| formula | space group | system | method | result |
|---|---|---|---|---|
| SiSn | Fmmm | neutral H interstitial, 32-atom cell | r2SCAN meta-GGA | density of states within about 0.4 eV of the Fermi energy 0.170 states/eV per atom |
| K4Ca4As3P | I4mm | - | HSE06 hybrid DFT | density 2.394 g/cm3; ⟨d_NN⟩ 3.040 Å; lattice parameter a 7.202 Å; unit-cell edge length c 15.31 Å; mean nearest-neighbour (NN) distance of arsenic for a coordination number of 5 3.023 Å; mean nearest-neighbour (NN) distance of phosphorus for a coordination number of 5 2.970 Å |